Computed values

Rh2AlGe2 in P-3m1 by DFT-r2SCAN -> mass per unit volume 8.07 g/cm^3, cohesion energy 5.00 eV per atom, DOS at EF 0.202 per eV per atom
tetragonal Ta2Se in P4/nmm, no. 129 by DFT-r2SCAN -> mass per unit volume 12.50 g/cm^3, decomposition energy (negative if stable) 6 meV/atom, cohesion energy 6.67 eV per atom, DOS at EF 0.68 per eV per atom
Zr2O(AsO4)2 in C2/m by DFT-r2SCAN -> mass per unit volume 4.25 g/cm^3, decomposition energy (negative if stable) -18 meV/atom, cohesion energy 5.71 eV per atom
cubic Mg2RuH6 in Fm-3m, no. 225 by DFT-r2SCAN -> mass per unit volume 3.59 g/cm^3, decomposition energy (negative if stable) -94 meV/atom, cohesion energy 3.04 eV per atom
U16Zr16C31 in R3m, no spin by DFT-r2SCAN -> mass per unit volume 10.42 g/cm^3, cohesion energy 7.19 eV per atom, DOS at EF 0.726 per eV per atom
trigonal SnNb2S6 in P-3m1, no. 164 by r²SCAN+rVV10 -> mass per unit volume 4.42 g/cm^3, decomposition energy (negative if stable) 51 meV/atom, cohesion energy 4.88 eV per atom, DOS at EF 0.41 per eV per atom
trigonal PbSiTeO6 in P312, no. 149 by DFT-r2SCAN -> mass per unit volume 6.47 g/cm^3, decomposition energy (negative if stable) 35 meV/atom, cohesion energy 4.75 eV per atom
tetragonal HfN2 in I4/mcm, no. 140 by DFT-r2SCAN -> mass per unit volume 11.74 g/cm^3, decomposition energy (negative if stable) 495 meV/atom, cohesion energy 6.28 eV per atom, DOS at EF 0.11 per eV per atom